First-principles data

sandwich of non-crystalline HfO₂ between TiN(001) slabs (oxygen content raised by 5.2 atoms per nm²), Ti atom (bonded to 5 N at 2.05 to 2.16 Å and 1 Cl at 2.43 Å; bonded to the added Cl; in the electrode's outer plane) at interstitial Cl (2.3 Å into the amorphous HfO2 from the electrode's outer plane) in a stack; r2SCAN ΔSCF (remark: atoms' shifts narrowly missed their lab check; one small model of the interface; the stack has a lower, rebuilt form; includes a wider rearrangement of the stack); EB(Ti 2p3/2) relative to EF, calibrated to one measured peak 455.73 eV; Ti 2p XPS peak shift on the binding-energy scale, measured from the mean position inside the defect-free electrode 0.67 eV
TiN(001)/a-Al₂O₃/TiN(001) stack, Ti atom (bonded to 5 N at 2.03 to 2.19 Å and 1 O at 2.18 Å; in the electrode's outer plane) in a stack; LAK ΔSCF on r2SCAN geometries (remark: atoms' shifts narrowly missed their lab check; one small model of the interface; the stack has a lower, rebuilt form); EB(Ti 2p3/2) relative to EF, calibrated to one measured peak 455.26 eV; Ti 2p BE shift vs. the electrode-interior average 0.21 eV
clean (001)-oriented C54 TiSi₂ surface, surface Ti atom (bonded to H and 8 Si, and to C of the adsorbate; 0.1 Å above the adsorbate-free surface's top heavy atom) beside intact adsorbed GaMe3, coverage 0.64 per nm²; RPBE ΔSCF on r2SCAN+rVV10 geometries (remark: its lab check passed, but had no case like this; the thin slab distorts; the surface is metastable, as it has a lower form; its calibration, in a metal, may not carry over; at best metastable, as a reacted form is lower); EB(Ti 2p3/2) (EF = 0, calibrated to one experimental line) 454.00 eV
bare TiN(100), surface Ti atom (bonded to 5 N, and to C of the adsorbate; level with the adsorbate-free surface's top heavy atom) beside reacted hexafluorobutadiene (split into C4F5 (on Ti) and F (on Ti)), coverage 0.86 per nm²; r2SCAN ΔSCF on r2SCAN+rVV10 geometries (remark: its lab check passed, but had no case like this; its calibration, in a metal, may not carry over; other products may be lower); EB(Ti 2p3/2) (EF = 0, calibrated to one experimental line) 454.94 eV
gaseous tetrakis(diethylamido)titanium (Ti(NEt2)4), Ti atom (bonded to 4 N), isolated molecule; RPBE ΔSCF on r2SCAN+rVV10 geometries (remark: its calibration, in a metal, may not carry over; less sure for a transition metal in a compound); Ti 2p3/2 binding energy (referenced to the vacuum level, calibrated to one measured line) 460.17 eV
clean (101) face of TiO₂ in the anatase structure, surface Ti atom (bonded to 5 O, and to Cl of the adsorbate; 0.4 Å below the adsorbate-free surface's top heavy atom) beside reacted SiMe3Cl (split into C3H9Si (on O) and Cl (on Ti)), coverage 0.86 per nm²; HSE06 ΔSCF on r2SCAN+rVV10 geometries (remark: its lab check passed, but had no case like this; its calibration, in a metal, may not carry over; other products may be lower; less sure for a transition metal in a compound); Ti 2p3/2 XPS binding energy referred to the vacuum level of the surface before adsorption and calibrated to a single measured peak 463.54 eV
MIM capacitor with TiN(001) electrodes, amorphous HfO₂ and amorphous SiO₂ dielectrics and 1.7 added O per nm², mean line of the regular Ti atoms inside the electrode in a stack; PBEsol ΔSCF on r2SCAN geometries (remark: one small model of the interface); EB(Ti 2p3/2) relative to EF, calibrated to one measured peak 455.57 eV
sandwich of non-crystalline SiO₂ between TiN(001) slabs (oxygen content raised by 1.7 atoms per nm²), Ti atom (bonded to 5 N at 2.01 to 2.15 Å; 3.0 Å from the defect's centre; in the electrode's outer plane) at C on O's site (2.7 Å into the amorphous SiO2 from the electrode's outer plane) in a stack; r2SCAN ΔSCF (remark: atoms' shifts narrowly missed their lab check; one small model of the interface; atoms move off their sites); EB(Ti 2p3/2) relative to EF, calibrated to one measured peak 455.23 eV; Ti 2p XPS peak shift on the binding-energy scale, measured from the mean position inside the defect-free electrode 0.14 eV
gaseous titanium tetraiodide (TiI4), Ti atom (bonded to 4 I), isolated molecule; PBEsol ΔSCF on r2SCAN+rVV10 geometries (remark: its calibration, in a metal, may not carry over; less sure for a transition metal in a compound); Ti 2p3/2 binding energy (referenced to the vacuum level, calibrated to one measured line) 462.82 eV
(101)-oriented α-cristobalite SiO₂ with a single-silanol surface concentration of 4.9 × 10¹⁴ cm⁻², Ti atom (bonded to 4 F, and to 2 O of the surface) of intact adsorbed TiF4, coverage 0.61 per nm²; PBEsol ΔSCF on r2SCAN+rVV10 geometries (remark: its lab check passed, but had no case like this; its calibration, in a metal, may not carry over; less sure, as electrons probably drifted into a level that the hole pulls down; less sure for a transition metal in a compound); Ti 2p3/2 XPS binding energy referred to the vacuum level of the surface before adsorption and calibrated to a single measured peak 465.39 eV
m-phase HfO₂(001) contacted on both sides by Ti₃AlC(001), Ti atom (bonded to 2 C at 2.02 Å, 1 O at 2.05 Å and 2 Al at 2.83 to 2.91 Å; bonded to the added O; 2.2 Å into the electrode from the electrode's outer plane) at interstitial O (4.1 Å into the electrode from the electrode's outer plane) in a stack; PBEsol ΔSCF on r2SCAN geometries (remark: atoms' shifts narrowly missed their lab check; one small model of the interface; the stack's own moments are left out); EB(Ti 2p3/2) relative to EF, calibrated to one measured peak 454.69 eV; Ti 2p XPS peak shift on the binding-energy scale, measured from the mean position inside the defect-free electrode 0.10 eV; initial-state contribution to the Ti 2p core-level shift relative to the mean line position inside the electrode without the defect -0.03 eV; final-state shift ΔE_final(Ti 2p) from the defect-free electrode-interior average 0.13 eV
clean Si(100)-p(2×2) surface with asymmetric dimers, Ti atom (bonded to 4 N, and to 2 Si of the surface) of intact adsorbed Ti(NMe2)4, coverage 0.85 per nm²; HSE06 ΔSCF on r2SCAN+rVV10 geometries (remark: its lab check passed, but had no case like this; partly dissociated, with a bond stretched by over 18%; its calibration, in a metal, may not carry over; less sure, as electrons probably drifted into a level that the hole pulls down; less sure for a transition metal in a compound); Ti 2p3/2 XPS binding energy referred to the vacuum level of the surface before adsorption and calibrated to a single measured peak 460.62 eV
bare a-InGaZnO₄ surface, Ti atom (bonded to 4 N, and to O of the surface) of intact adsorbed Ti(NMe2)4, coverage 0.86 per nm²; r2SCAN ΔSCF on r2SCAN+rVV10 geometries (remark: its lab check passed, but had no case like this; one small patch, and a learned potential made the glass; its calibration, in a metal, may not carry over; at best metastable, as a reacted form is lower; less sure for a transition metal in a compound); Ti 2p3/2 XPS binding energy referred to the vacuum level of the surface before adsorption and calibrated to a single measured peak 462.10 eV
bare (010) surface of NiSi (space group Pnma, b < a and b < c), Ti atom (bonded to 4 Cl, and to Si of the surface) of intact adsorbed TiCl4, coverage 0.89 per nm²; RPBE ΔSCF on r2SCAN+rVV10 geometries (remark: its lab check passed, but had no case like this; the thin slab distorts; the surface is metastable, as it has a lower form; may be in another magnetic state; its calibration, in a metal, may not carry over; at best metastable, as a reacted form is lower; less sure for a transition metal in a compound); EB(Ti 2p3/2) (EF = 0, calibrated to one experimental line) 454.16 eV
TiN(111)/o-Hf₀.₅Zr₀.₅O₂/TiN(111) capacitor, Ti atom (bonded to 3 N at 2.02 to 2.10 Å and 2 O at 2.12 to 2.27 Å; in the electrode's outer plane that the polarization points away from) in a stack; LAK ΔSCF on r2SCAN geometries (remark: atoms' shifts narrowly missed their lab check; one small model of the interface; the stack's own moments are left out); EB(Ti 2p3/2) relative to EF, calibrated to one measured peak 454.60 eV; Ti 2p BE shift vs. the electrode-interior average -0.38 eV
pristine NiAl (110) facet, Ti atom (bonded to 4 F, and to Ni of the surface) of intact adsorbed TiF4, coverage 1.08 per nm²; r2SCAN ΔSCF on r2SCAN+rVV10 geometries (remark: its lab check passed, but had no case like this; its calibration, in a metal, may not carry over; less sure for a transition metal in a compound); EB(Ti 2p3/2) (EF = 0, calibrated to one experimental line) 455.78 eV